First-principles data

With rigid-ion Morse (force field), we obtain for ordered Mg0.5Zn0.5O [Amm2] a volume of 9.3 Å³/atom.

With PET-MAD-S 1.6 (machine-learned potential), we obtain for HfNb2N3 [I4/mmm] (+1% uniaxial strain along [001]) a volume of 11.3 Å³/atom.